(11-20)-oriented Ga3AlP2Sb2 surface [#160], film 8.2 angstroms in thickness by BEEF-vdW (remark: doubtful: it includes the strain energy of another functional's geometry) -> surface energy 0.47 J/m2
Sc2Co3Ga [#166], Er at the Sc position (Er_{Sc}), 1 of 8 replaced by TASK (remark: doubtful) -> density of states within about 0.4 eV of the Fermi level 0.913 states/eV per atom, spin polarisation near the Fermi level -43.46 %, net spin moment of the cell 15.94 μB
SnSi7C2Ge6 [#44], neutral Cu in an interstitial position (Cu_{i}), supercell of 32 atoms by HSE06 -> density of states within about 0.4 eV of the Fermi level 0.149 states/eV per atom
Hf3AlN [Cmcm], Ca substituting for Hf (14-fold site), 16.7% Ca by LAK -> density of states within about 0.4 eV of the Fermi level 0.471 states/eV per atom
Ba2SiO2S2 [#11] by LDA (remark: doubtful: it includes the strain energy of another functional's geometry) -> formation energy -2.56 eV/atom
Mo9Pt2Ag [#10], neutral antisite Ag on the Pt sublattice (Ag_{Pt}), 24-atom simulation cell, with respect to the elemental phases by r2SCAN -> formation energy 2.14 eV
Au2Rh2Ge2Se7S [#8] by r2SCAN -> volume 21.2 Å³/atom
(001)-oriented Ag3Te2 surface [#113], film 20.5 angstroms in thickness by HSE12 -> computed band gap 0.00 eV
WRuCu2Al6 [C2], Ni substituting for Cu (14-fold site), 1 in 6 by r2SCAN -> substitution energy -0.77 eV
BaBOF3 [#14], S at the F position (S_{F}) (site 1 of 3), 1 of 24 replaced by r2SCAN+rVV10 (remark: doubtful: the cell isn't fully relaxed) -> net spin moment of the cell 1 μB, largest spin moment on one atom 0.442 μB
La2RuIrP2O2 [#115] by vdW-DF2 -> density of states within about 0.4 eV of the Fermi level 0.182 states/eV per atom
Y4CoGa3 [#25], neutral vacancy on the Ga sublattice (V_{Ga}) (site 1 of 3), supercell of 32 atoms by r2SCAN -> density of states within about 0.4 eV of the Fermi level 0.857 states/eV per atom
(100)-oriented BaZnGe3 surface [#107], film 9.4 angstroms in thickness by BLYP -> computed band gap 0.00 eV
Pd5Ag2 [C2/c], (001) surface, 3.6 Å film by r2SCAN -> mean distance to the nearest neighbour 2.657 Å, distance between the film's outermost nuclei 2.674 Å, shortest distance between two atoms 2.628 Å
(100)-oriented Pd8Au surface [#139], film 12.4 angstroms in thickness by WC -> work function 4.75 eV
(10-10)-oriented YPt2Sn surface [#194], film 11.7 angstroms in thickness by HSE06 -> density of states within about 0.2 eV of the Fermi level 0.340 states/eV per atom